DFT results

Crystal, Symmetry, Theory, Formation energy [eV/atom], measured
B2 CoAl, Pm-3m, optB88-vdW//rev-vdW-DF2 in VASP, -0.6, formation enthalpy -26 kcal/mol (298 K)